crystal; symmetry; theory; formation energy per atom [eV per atom]
Mg2AsBr; I-42d; HSE06+D3; -0.87